protonolysis reaction In(CH₃)₂Cl(g) + HCl(g) → In(CH₃)Cl₂(g) + CH₄(g) by ωB97M-V//ωB97X-D3(BJ) (remark: this method missed its lab check on activation energies) => enthalpy of activation at 298 K (singlet pathway, from separated reactants) 37.1 kJ mol⁻¹
gas-phase ligand exchange between SiH₃N(CH₃)₂ and TiCl₄ to form SiH₂ClN(CH₃)₂ and TiHCl₃ by CCSD(T)//ωB97X-D3(BJ) (remark: not checked against measurements; the saddle lies below the separated products; its basis overbinds saddles with such heavy atoms, so the barrier is probably too low) => enthalpy of activation at 298 K (singlet pathway, from separated reactants) 43.5 kJ mol⁻¹